Simulation summary

HSE06 predicts that the vacancy–Ca complex (V_O–Ca_Zr) in baddeleyite (zirconia) (charge -1, spin 1/2, on the O site with 3 Zr at a mean 2.09 Å, about C1 symmetry, nucleus: Zr with 7 O at 2.06 to 2.27 Å, 3.4 Å from the atom with the most spin) (remark: hardly checked against measurements for such a metal; much of the isotropic part may be the PAW potential's error; the isotropic part is numerically unsure by about 3 MHz; the orbital term is left out, and may be large; the isotropic part lacks core polarization) has a ⁹¹Zr Fermi contact term A_iso of -9.36 MHz.